{"compound": "Hf_W substitutional defect in amorphous W64B20N16", "system": "avg. over sites", "method": "PBEsol on r2SCAN geometries", "remark": "not checked against measurements; a learned potential made the glass; some hops end in hardly any well; only 2 sites gave a value; sites were chosen for an easy hop of the host's atom", "barrier to hop into a neighbouring W vacancy [eV]": 0.72}